Computed values

In3Ga (Pmmn) by DFT-r2SCAN → Bader volume averaged over In sites 25.8 Å3, Bader volume averaged over Ga sites 22.4 Å3
triclinic KGe$_{2}$SbBr$_{8}$ (P$\bar{1}$, no. 2) by r2SCAN+rVV10 → Bader volume averaged over K sites 21.4 Å3, Bader volume averaged over Ge sites 20.2 Å3, Bader volume averaged over Sb sites 20.8 Å3, Bader volume averaged over Br sites 38.7 Å3
orthorhombic VRu$_{2}$Ir (Amm2, no. 38) by DFT-r2SCAN → Bader volume averaged over V sites 8.8 Å3, Bader volume averaged over Ru sites 14.5 Å3, Bader volume averaged over Ir sites 16.5 Å3
monoclinic Ra$_{2}$Cd$_{2}$P$_{3}$ (C2/m, no. 12) by r2SCAN+rVV10 → Bader volume averaged over Ra sites 30.8 Å3, Bader volume averaged over Cd sites 21.6 Å3, Bader volume averaged over P sites 30.9 Å3
cubic HfIrPdAl (F$\bar{4}$3m, no. 216) by DFT-r2SCAN → Bader volume averaged over Hf sites 12.0 Å3, Bader volume averaged over Ir sites 25.5 Å3, Bader volume averaged over Pd sites 18.9 Å3, Bader volume averaged over Al sites 7.3 Å3
tetragonal Sc$_{3}$Ru$_{4}$Ga (P4/mmm, no. 123) by DFT-r2SCAN → Bader volume averaged over Sc sites 9.9 Å3, Bader volume averaged over Ru sites 20.8 Å3, Bader volume averaged over Ga sites 12.1 Å3
cubic Fr$_{2}$KScCl$_{6}$ (Fm$\bar{3}$m, no. 225) by r2SCAN+rVV10 → Bader volume averaged over Fr sites 44.2 Å3, Bader volume averaged over K sites 19.0 Å3, Bader volume averaged over Sc sites 9.5 Å3, Bader volume averaged over Cl sites 33.8 Å3
hexagonal CaZr$_{2}$Zn$_{6}$ (P6/mmm, no. 191) by DFT-r2SCAN → Bader volume averaged over Ca sites 13.1 Å3, Bader volume averaged over Zr sites 16.4 Å3, Bader volume averaged over Zn sites 19.2 Å3
orthorhombic Ti$_{2}$BC (Cmcm, no. 63) by DFT-r2SCAN → Bader volume averaged over Ti sites 8.7 Å3, Bader volume averaged over B sites 11.4 Å3, Bader volume averaged over C sites 13.2 Å3
monoclinic Zr$_{2}$Ti$_{3}$Bi$_{2}$ (C2/m, no. 12) by DFT-r2SCAN → Bader volume averaged over Zr sites 20.2 Å3, Bader volume averaged over Ti sites 15.8 Å3, Bader volume averaged over Bi sites 32.4 Å3
tetragonal SrCu$_{4}$Ag$_{8}$ (I4/mmm, no. 139) by DFT-r2SCAN → Bader volume averaged over Sr sites 17.8 Å3, Bader volume averaged over Cu sites 13.7 Å3, Bader volume averaged over Ag sites 18.5 Å3
tetragonal BaSrMnCu$_{2}$As$_{2}$O$_{2}$ (I4mm, no. 107) by DFT-r2SCAN → Bader volume averaged over Ba sites 23.6 Å3, Bader volume averaged over Sr sites 16.3 Å3, Bader volume averaged over Mn sites 11.0 Å3, Bader volume averaged over Cu sites 13.8 Å3, Bader volume averaged over As sites 25.1 Å3, Bader volume averaged over O sites 13.3 Å3
Ca$_{2}$FeIrO$_{6}$ double perovskite by r2SCAN+U → Bader volume averaged over Ca sites 11.2 Å3, Bader volume averaged over Fe sites 7.4 Å3, Bader volume averaged over Ir sites 11.1 Å3, Bader volume averaged over O sites 12.1 Å3
ordered spinel lithium ferrite by r2SCAN+U → Bader volume averaged over Li sites 2.9 Å3, Bader volume averaged over Fe sites 8.2 Å3, Bader volume averaged over O sites 12.7 Å3
monoclinic BiAlSe$_{2}$ (C2/c, no. 15) by r2SCAN+rVV10 → Bader volume averaged over Bi sites 33.8 Å3, Bader volume averaged over Al sites 5.3 Å3, Bader volume averaged over Se sites 30.2 Å3
tetragonal Pd$_{2}$HfIn (P4/mmm, no. 123) by DFT-r2SCAN → Bader volume averaged over Pd sites 20.2 Å3, Bader volume averaged over Hf sites 13.0 Å3, Bader volume averaged over In sites 18.9 Å3
Li4Ni7O14 (P-1) by r2SCAN+U → Bader volume averaged over Li sites 3.0 Å3, Bader volume averaged over Ni sites 7.1 Å3, Bader volume averaged over O sites 12.1 Å3
monoclinic MnI$_{2}$·2H$_{2}$O (C2/m, no. 12) by r2SCAN+U+rVV10 → Bader volume averaged over Mn sites 12.2 Å3, Bader volume averaged over O sites 19.2 Å3, Bader volume averaged over H sites 2.5 Å3, Bader volume averaged over I sites 48.0 Å3
YMgIr2Ga2 (P-3m1) by DFT-r2SCAN → Bader volume averaged over Y sites 15.5 Å3, Bader volume averaged over Mg sites 5.2 Å3, Bader volume averaged over Ir sites 26.9 Å3, Bader volume averaged over Ga sites 15.6 Å3
orthorhombic LiTl$_{2}$AgSe$_{2}$ (Ibam, no. 72) by r2SCAN+rVV10 → Bader volume averaged over Li sites 3.6 Å3, Bader volume averaged over Tl sites 30.2 Å3, Bader volume averaged over Ag sites 19.6 Å3, Bader volume averaged over Se sites 31.0 Å3
Sc2AgAuSn2 (Pm) by DFT-r2SCAN → Bader volume averaged over Sc sites 12.3 Å3, Bader volume averaged over Ag sites 25.0 Å3, Bader volume averaged over Au sites 28.9 Å3, Bader volume averaged over Sn sites 28.5 Å3
CoIrGaAl (P4mm) by DFT-r2SCAN → Bader volume averaged over Co sites 14.4 Å3, Bader volume averaged over Ir sites 20.6 Å3, Bader volume averaged over Ga sites 10.8 Å3, Bader volume averaged over Al sites 4.6 Å3
orthorhombic Li$_{8}$P$_{2}$S (Immm, no. 71) by DFT-r2SCAN → Bader volume averaged over Li sites 3.6 Å3, Bader volume averaged over P sites 43.0 Å3, Bader volume averaged over S sites 38.5 Å3
tetragonal Ni$_{2}$PtZn (P4/mmm, no. 123) by DFT-r2SCAN → Bader volume averaged over Ni sites 11.0 Å3, Bader volume averaged over Pt sites 17.6 Å3, Bader volume averaged over Zn sites 10.1 Å3
cubic LuRh$_{3}$C (Pm$\bar{3}$m, no. 221) by DFT-r2SCAN → Bader volume averaged over Lu sites 12.9 Å3, Bader volume averaged over Rh sites 16.5 Å3, Bader volume averaged over C sites 7.5 Å3
Ba5Pd2Ga (I4/mcm) by DFT-r2SCAN → Bader volume averaged over Ba sites 34.2 Å3, Bader volume averaged over Pd sites 35.6 Å3, Bader volume averaged over Ga sites 53.1 Å3
monoclinic CoPt$_{2}$ (Cm, no. 8) by DFT-r2SCAN → Bader volume averaged over Co sites 10.4 Å3, Bader volume averaged over Pt sites 16.1 Å3
orthorhombic Sc$_{2}$NiSi (Amm2, no. 38) by DFT-r2SCAN → Bader volume averaged over Sc sites 11.7 Å3, Bader volume averaged over Ni sites 22.2 Å3, Bader volume averaged over Si sites 24.2 Å3
orthorhombic MgAgZn (Immm, no. 71) by DFT-r2SCAN → Bader volume averaged over Mg sites 6.4 Å3, Bader volume averaged over Ag sites 25.6 Å3, Bader volume averaged over Zn sites 19.7 Å3
trigonal Ba$_{3}$NiRu$_{2}$O$_{9}$ (P$\bar{3}$m1, no. 164) by r2SCAN+U → Bader volume averaged over Ba sites 20.5 Å3, Bader volume averaged over Ni sites 8.7 Å3, Bader volume averaged over Ru sites 9.7 Å3, Bader volume averaged over O sites 11.6 Å3
monoclinic ReBrCl$_{3}$ (C2/m, no. 12) by r2SCAN+rVV10 → Bader volume averaged over Re sites 13.2 Å3, Bader volume averaged over Br sites 28.2 Å3, Bader volume averaged over Cl sites 25.7 Å3
orthorhombic SnSb$_{3}$ (Pmm2, no. 25) by r2SCAN+rVV10 → Bader volume averaged over Sn sites 26.4 Å3, Bader volume averaged over Sb sites 30.4 Å3